Compound  Space group  System  Method  Electron affinity [eV]
RbScS₂(112̄0) surface  R3̄m  film thickness 11.4 Å  hybrid DFT (HSE06)  1.91
ordered In₀.₄Ga₀.₆As₀.₈Sb₀.₂(1 0 0) surface  I4̄m2  film thickness 8.4 Å  DFT (r2SCAN)  3.86